When the (010) Ti2NbMo3 surface in Amm2 (film thickness 4.4 Å) is calculated with PBEsol, the workfunction is 4.39 eV.
We ran PBEsol on a (10-10)-oriented film of ScZr8 (thickness ≈ 7 Å, indexed as {11-20} in the underlying hexagonal cell, Ti substituted for the outermost Zr) and found that its workfunction is 3.95 eV.
When the (101) surface of Ru2ZnAl3 in P4/mmm (11.7 Å film) is calculated with HSE06, the workfunction is 3.78 eV.
We ran MS1 on a (11-20)-oriented film of SrMgZn2Ge2 (ca. 9 Å thick, in the ordered crystal's own setting, outermost Zn sites occupied by In) and found that its workfunction is 3.87 eV.
We ran PBEsol on the (100) surface of Cd5SSe4 in Immm (5.9 Å film) and found that its workfunction is 4.99 eV.
When a (001) film of Au3Ag4 (about 12 Å thick, with Cd for the outermost Ag) is calculated with HSE06, the workfunction is 4.21 eV.
We ran r2SCAN on a (110)-oriented film of Ir5CoAl4 (thickness ~8 Å, Cu replacing the outermost Co atoms) and found that its workfunction is 5.07 eV.
We ran r2SCAN on the (001) α-Sr2CrO4 surface (film thickness 6.3 Å) and found that its workfunction is 3.08 eV.
When a (11-20) film of CaNiSi2 (about 8 Å thick (on the ordered crystal's own axes), with Ba for the outermost Ca) is calculated with r2SCAN, the workfunction is 2.56 eV.
We ran r2SCAN on the (100) Fe5Rh surface in C2/m (film thickness 8.6 Å) and found that its workfunction is 3.69 eV.
When the (11-20) surface of CoCu3In6 in P3m1 (4.5 Å film) is calculated with r2SCAN+rVV10, the workfunction is 4.34 eV.
When the (10-10) TaAl surface in P63/mmc (film thickness 12.6 Å) is calculated with PBEsol, the workfunction is 4.43 eV.
We ran PBEsol on the (001) ZrMoGe surface in Pnma (film thickness 8.3 Å) and found that its workfunction is 4.24 eV.
When the (110) Ti3W2Zn surface in P4/mmm (film thickness 9.0 Å) is calculated with WC, the workfunction is 4.17 eV.
We ran r2SCAN on the (11-20) Ag5Al surface in P-3m1 (film thickness 8.7 Å) and found that its workfunction is 4.21 eV.
When the (010) HfW2RuO8 surface in Cmm2 (film thickness 6.9 Å) is calculated with r2SCAN, the workfunction is 4.89 eV.